DFT results

Q: What does PET-OMAD-S (machine-learned potential) give for cubic Pt3Ge (Pm-3m, No. 221) (on the lattice of Pt3Sn)?
A: The longitudinal speed of sound in a polycrystal is 3.411 km/s, the transverse speed of sound in a polycrystal is 1.441 km/s and the elastic Debye temperature is 192.3 K.

Q: What does r²SCAN give for tetragonal HfCoNiSi2 (I-4m2, No. 119) (-0.8% biaxial strain in the (001) plane)?
A: The volume is 13.0 Å³ per atom.

Q: What does PBEsol give for monoclinic HfV3O8 (C2/m, No. 12)?
A: The density of states within about 0.4 eV of the Fermi level is 0.526 states/eV per atom, the spin polarisation near the Fermi level is 89.54 % and the largest spin moment on one atom is 1.031 μB.

Task: estimate the MS2 result for Ta3W2C5 (C2/m).
Answer: density of states within about 0.2 eV of the Fermi level 0.352 states/eV per atom

Task: estimate the r²SCAN result for orthorhombic Nb2O5 (Pbam, No. 55) (+1% uniaxial strain along [010], other dimensions held) (remark: doubtful: two programs disagree under PBEsol).
Answer: hole mass (harmonic mean over directions) 3.987 m_e

Task: estimate the mBJ result for Sr2PbSnO6 (I4/m) (at 6 GPa) (remark: doubtful).
Answer: hole mass (harmonic mean over directions) 0.928 m_e

Q: What does PBE give for Ba2HfPbO6 (P4/mmm) (-2.4% uniaxial strain along [001])?
A: The mean electron effective mass is 0.19 electron masses.

Q: What does SCAN give for orthorhombic TiVGe4 (F222, No. 22)?
A: The computed band gap is 0.00 eV.

Task: estimate the PBE result for monoclinic Ho2FeSi2 (C2/m, No. 12).
Answer: volume 18.6 Å³ per atom

Task: estimate the PBE result for cubic Cs2MoLiF6 (Fm-3m, No. 225).
Answer: formation energy -2.62 eV per atom

Q: What does PBE+D3(BJ) give for GaVTe4 (P2/m) (-0.5% uniaxial strain along [001])?
A: The volume is 25.6 Å³ per atom.

Q: What does MACE-MPA-0+D3(BJ) (machine-learned potential) give for trigonal BeMg3O4 (P3m1, No. 156)?
A: The formation energy is -2.73 eV per atom.